Q: What does r2SCAN+rVV10 give for the point defect C_i in TlTb5Te4 in I4/m (remark: 4f moments left out)?
A: The interstitial carbon binding energy is -1.69 eV, the excess volume of the cell with one added C atom over the pristine cell is 13.7 Å^3 and the change in the cell's net magnetic moment due to a single carbon interstitial is 0.00 μ_B.